formula, symmetry, case, functional, electronic density of states near the Fermi level (within about 0.4 eV) [states/eV per atom]
Y3GeTe2, P-3m1, "neutral interstitial H, 24-atom host supercell", LDA, 0.318